Simulation summary

r2SCAN+U predicts that the orthorhombic Ni11O13Zn2(011) surface (Immm, No. 71) (outermost layer a half layer of Ni, subsurface O, Ni, O, Zn, O, Ni, O, Ni, O, Ni, O and Ni, from the bulk band edges) has an ionization energy of 5.29 eV.
HSE06 predicts that the trigonal Ge3SeTe2(10-10) surface (P3m1, No. 156) (outermost layer a half layer of GeTe, subsurface GeTe, from the bulk band edges) has an ionization energy of 4.81 eV.
HSE06 gives the shandite Co3InS2Sn(0001) surface (outermost layer a half layer of In, subsurface S, from the bulk band edges) an ionization energy of 4.69 eV.
HSE06 gives the orthorhombic GaS6Y3(010) surface (Cmc21, No. 36) (outermost layer 2 S, subsurface S, from the bulk band edges) an ionization energy of 7.56 eV.
HSE06 predicts that the monoclinic CaLiMgN3Si(11-2) surface (C2/m, No. 12) (outermost layer Li, subsurface MgSiN, from the bulk band edges) has an ionization energy of 3.77 eV.
HSE06 gives the (11-20) surface of Mg3In2Se6 (R3) (ending in Se (out of Mg2Se2) over Mg (out of MgSe) and In2Se3, from the bulk band edges) an ionization energy of 6.29 eV.
HSE06 predicts that the orthorhombic magnesium tetraborate(100) surface (Cmcm, No. 63) (outermost layer O, subsurface B, from the bulk band edges) has an ionization energy of 11.14 eV.
r²SCAN predicts that the orthorhombic Ca4O10Ti3(010) surface (Pbca, No. 61) (outermost layer 3 O, subsurface 2 Ca, from the bulk band edges) has an ionization energy of 6.59 eV.
r2SCAN+rVV10 gives the monoclinic C10H14N2O8P2Zn2(20-1) surface (P21/c, No. 14) (outermost layer H (out of C2H), subsurface O (out of CH2O2), H (out of HNO), P (out of CP), HO (out of ZnCH3O), ZnCH2 (out of ZnCH3O), C (out of CP), NO (out of HNO), CH2O (out of CH2O2), C2H, 2 C (out of C2H) and CH2O2, from the bulk band edges) an ionization energy of 6.85 eV.
HSE06 gives the triclinic C8H16Mn3N6O16(011) surface (P-1, No. 2) (outermost layer H, subsurface H, OH, OH, OH, ONH, CO and C3H, from the bulk band edges) an ionization energy of 5.93 eV.
HSE06 gives the hexagonal AlCs6K3Sb4(10-11) surface (P63/mmc, No. 194) (outermost layer a half layer of K, subsurface a half layer of Sb, a half layer of K and Cs, from the bulk band edges) an ionization energy of 2.64 eV.
r²SCAN gives the monoclinic MoO7TeZn2(001) surface (P21, No. 4) (outermost layer ZnO, subsurface O, from the bulk band edges) an ionization energy of 7.50 eV.